We ran GGA-PBEsol on Ru4 Sn4 Sr3 (I-43m) and found that its density of states within about 0.4 eV of the Fermi energy is 0.699 states/eV per atom, its Voigt–Reuss–Hill shear modulus is 39.22 GPa, its polycrystalline Young's modulus (Hill) is 103.0 GPa, its c11 is 135.8 GPa, its c12 is 70.51 GPa and its c44 is 44.34 GPa.
When substitutional Ag on the Pd site in B1 Cu1 Pd3 Sr1 (P6/mmm) (1 in 18) is calculated with GGA-PBEsol, the density of states within about 0.4 eV of the Fermi energy is 0.309 states/eV per atom.